DFT results

RbK2PuO5 [Immm]; r2SCAN+U; ⟨q_Bader⟩(Rb) 0.87 e; ⟨q_Bader⟩(K) 0.85 e; ⟨q_Bader⟩(Pu) 2.72 e; ⟨q_Bader⟩(O) -1.06 e
monoclinic RbPN₂ [C2/c]; r2SCAN meta-GGA; ⟨q_Bader⟩(Rb) 0.87 e; ⟨q_Bader⟩(P) 3.49 e; ⟨q_Bader⟩(N) -2.18 e
rhombohedral Cu₂Pt₇Sr₃ [R3̄m]; r2SCAN meta-GGA; ⟨q_Bader⟩(Sr) 1.41 e; ⟨q_Bader⟩(Pt) -0.66 e; ⟨q_Bader⟩(Cu) 0.20 e
rhombohedral Co₈MnY₃ [R3m]; r2SCAN meta-GGA; ⟨q_Bader⟩(Y) 1.49 e; ⟨q_Bader⟩(Mn) 0.38 e; ⟨q_Bader⟩(Co) -0.61 e
triclinic C₁₃H₁₁ClN₂O₇ [P1̄]; r2SCAN+rVV10; ⟨q_Bader⟩(C) 0.20 e; ⟨q_Bader⟩(H) 0.13 e; ⟨q_Bader⟩(O) -0.91 e; ⟨q_Bader⟩(N) -0.47 e; ⟨q_Bader⟩(Cl) 3.32 e
orthorhombic FeMgF₄ [Cmmm]; r2SCAN+U; ⟨q_Bader⟩(Mg) 1.80 e; ⟨q_Bader⟩(Fe) 1.61 e; ⟨q_Bader⟩(F) -0.85 e
tetragonal Al₄AuSr₂Si₃ [P4̄m2]; r2SCAN meta-GGA; ⟨q_Bader⟩(Sr) 1.37 e; ⟨q_Bader⟩(Au) -2.18 e; ⟨q_Bader⟩(Al) 1.49 e; ⟨q_Bader⟩(Si) -2.18 e
orthorhombic MnRb₂Se₃ [Cmcm]; r2SCAN+rVV10; ⟨q_Bader⟩(Rb) 0.81 e; ⟨q_Bader⟩(Mn) 1.11 e; ⟨q_Bader⟩(Se) -0.91 e
C9H11N3S2 [P-1]; r2SCAN+rVV10; ⟨q_Bader⟩(C) 0.17 e; ⟨q_Bader⟩(H) 0.10 e; ⟨q_Bader⟩(N) -0.98 e; ⟨q_Bader⟩(S) 0.13 e
tetragonal Cu₂Ni₅Nb [I4/mmm]; r2SCAN meta-GGA; ⟨q_Bader⟩(Nb) 1.28 e; ⟨q_Bader⟩(Ni) -0.26 e; ⟨q_Bader⟩(Cu) 0.01 e
rhombohedral Ru₂Cr₂N [R3̄m]; r2SCAN meta-GGA; ⟨q_Bader⟩(Cr) 1.05 e; ⟨q_Bader⟩(Ru) -0.30 e; ⟨q_Bader⟩(N) -1.49 e
tetragonal In₂Y₅Ge [I4/mcm]; r2SCAN meta-GGA; ⟨q_Bader⟩(Y) 1.34 e; ⟨q_Bader⟩(In) -2.04 e; ⟨q_Bader⟩(Ge) -2.39 e